First-principles data

According to r2SCAN meta-GGA, an O atom (bonded to 2 Ga and 1 Zn; 3.20 Å from the defect) at interstitial H (charge -1; as a hydroxyl; nearest metals Ga at 2.2 Å, Zn at 2.4 Å, Ga at 2.4 Å, In at 2.9 Å and Ga at 3.0 Å) in amorphous InGaZnO4 (remark: such values missed their lab check; a learned potential made the glass; metals trap two of the electrons, and in HSE06 such forms are almost never as stable as charge +1; includes a lasting rearrangement of the glass; the sign means little, as η is near 1) has a NQCC C_Q for ¹⁷O of -4.08 MHz and a quadrupolar asymmetry of 0.99. According to HSE06 on r²SCAN geometries, an O atom (bonded to 2 In, 1 Ga and 1 Zn at 1.85 to 2.24 Å) in amorphous 4:2:3 indium-gallium-zinc oxide (defect-free, melt-quenched sample 2) (remark: such values missed their lab check; a learned potential made the glass; the sign means little, as η is near 1) has a NQCC C_Q for ¹⁷O of 2.67 MHz.